At the GGA-PBEsol level, orthorhombic RbLiNa2SeS (Imm2, no. 44) shows a hole eff. mass (directional harmonic avg.) of 0.769 m₀.

According to MVS, tetragonal MgInAlSe4 (I-4, no. 82) (remark: doubtful) has a hole eff. mass (directional harmonic avg.) of 1.542 m₀.

At the optB88-vdW level, tetragonal lithium thioindate (I4/mcm, no. 140) shows a hole eff. mass (directional harmonic avg.) of 0.770 m₀.

At the LDA level, trigonal In3Ga3S3TeSe2 (P31m, no. 157) (remark: doubtful: the gap is so narrow that the bands may be inverted) shows a hole eff. mass (directional harmonic avg.) of 0.239 m₀.

At the GGA-PBEsol level, monoclinic Al2B4AsP3Sb2 (Cm, no. 8) shows a hole eff. mass (directional harmonic avg.) of 0.281 m₀, a Hill shear modulus of 73.23 GPa, a VRH-averaged elastic modulus E of 178.1 GPa, a maximum zone-centre vibrational frequency of the computational cell of 704.3 cm^-1, an excess enthalpy over a mechanical mixture of P3m1 AlB2P2Sb and P3m1 AlB2As2Sb of -23.14 meV atom⁻¹ and a polycrystalline Poisson's ratio ν (Hill average) of 0.216.

At the GGA-PBEsol level, tetragonal AgCuZnSiS4 (I-4, no. 82) shows a hole eff. mass (directional harmonic avg.) of 0.455 m₀, a Hill shear modulus of 28.40 GPa, a VRH-averaged elastic modulus E of 76.45 GPa, a C11 of 106.8 GPa and a C12 of 69.68 GPa.

According to GGA-PBEsol, tetragonal AgLu2AsSe2 (I-4m2, no. 119) has a hole eff. mass (directional harmonic avg.) of 0.749 m₀, a Hill shear modulus of 6.42 GPa, a VRH-averaged elastic modulus E of 18.50 GPa, a C11 of 71.98 GPa and a C12 of 48.69 GPa.

According to LMBJ, LiTiPtTl (F-43m) has a hole eff. mass (directional harmonic avg.) of 0.947 m₀.

At the r2SCAN+SOC level, Y2ScAlN4 (Pmmm) shows a hole eff. mass (directional harmonic avg.) of 0.358 m₀.

At the LDA level, rhombohedral Sr4As2BrI (R-3m, no. 166) shows a hole eff. mass (directional harmonic avg.) of 0.517 m₀.

At the GGA-PBEsol level, monoclinic K3NaCu2As2 (Pm, no. 6) shows a hole eff. mass (directional harmonic avg.) of 1.425 m₀, a Hill shear modulus of 11.15 GPa, a VRH-averaged elastic modulus E of 28.89 GPa, a maximum zone-centre vibrational frequency of the computational cell of 287.4 cm^-1, an excess enthalpy over a mechanical mixture of Cmcm Na2CuAs and Cmcm K2CuAs of 13.94 meV atom⁻¹ and a polycrystalline Poisson's ratio ν (Hill average) of 0.295.

At the r²SCAN level, tetragonal barium tetrafluorostannate (P4/mmm, no. 123) shows a hole eff. mass (directional harmonic avg.) of 1.804 m₀.

At the r²SCAN level, monoclinic K6PbGeSe6 (Cm, no. 8) (remark: doubtful) shows a hole eff. mass (directional harmonic avg.) of 0.796 m₀.

At the rVV10 level, CaPb2Br6 (R-3m) shows a hole eff. mass (directional harmonic avg.) of 0.805 m₀, a Hill shear modulus of 8.16 GPa, a VRH-averaged elastic modulus E of 21.35 GPa, a C11 of 34.83 GPa and a C12 of 12.85 GPa.

At the WC level, AuAgF6 (R-3) (remark: doubtful: it relaxed to a cell whose proportions differ from the given one's by over 8%) shows a hole eff. mass (directional harmonic avg.) of 1.095 m₀.

According to GGA-PBEsol, trigonal SrInGeH (P3m1, no. 156) has a hole eff. mass (directional harmonic avg.) of 1.265 m₀.